CsCl-type TlBr by HSE06+D3 (remark: without LO-TO splitting) => highest zone-center phonon frequency 44 cm⁻¹ [measured: zone-centre TO phonon = 43 cm⁻¹ (table mostly at 300 K)]
orthorhombic MnGdO₃ by B3LYP => theoretical least direct gap 2.57 eV